* fluorite-type GeO2: HSE06+D3(BJ) calculated band-gap energy 1.1 eV [experiment: GeO2 (rutile, P42/mnm): band gap 4.68 eV]
* InNiF6 in R-3, No. 148, (10-10)-layered antiferromagnetic order: HSEsol calculated band-gap energy 2.7 eV
* TiZrSnS6 in R3, No. 146: rev-vdW-DF2 calculated minimum direct band gap 0.650 eV
* Cu6MgGe in Cmmm, No. 65, ordered Cmmm structure: r2SCAN volumetric mass density 7.887 g/cc, mean nearest-neighbor separation 2.545 Å, unit-cell parameter a 5.316 Å, unit-cell edge length b 15.99 Å, cell parameter along the c axis 7.108 Å